Calculated properties

double perovskite MnNiO₆Tb₂ / r²SCAN+U (remark: 4f levels left out) / calculated minimum direct energy gap 2.34 eV / calculated band gap including spin-orbit coupling 2.08 eV
AsS₄Sc₅ (010) surface (#71) / r2SCAN / vacuum work function 2.9 eV
BrSeTi (#11) / r²SCAN+rVV10 / D_calc 4.85 g/cm³ / decomposition energy ΔEd (compound minus competing phases) 27 meV atom⁻¹ / cohesive energy of the solid 4.42 eV atom⁻¹ / density of states at the Fermi level 0.25 per eV per atom
silver zinc indium sulfide AgZn₂InS₄ (#121) / r2SCAN / electronic part of the relative permittivity at the r²SCAN level 5.99